Computed values

r²SCAN run on Bi1 Ga1 In1 P1 (R3m) finished: formation energy = -0.2 eV/atom